DFT results

According to optB88-vdW, Bi2AsN (P4/mmm) (remark: doubtful) has a mean Fermi velocity of 4.359 10⁵ m/s.

According to HSE, Hf2MoFe (Fm-3m) (remark: doubtful) has a mean Fermi velocity of 3.456 10⁵ m/s.

At the GGA-PBEsol level, Ta2AgAl (I4/mmm) (remark: doubtful) shows a mean Fermi velocity of 4.341 10⁵ m/s and a Drude plasma energy (along c) of 3.483 eV.

At the DFT-LDA level, AuSnBi (F-43m) shows a mean Fermi velocity of 7.725 10⁵ m/s.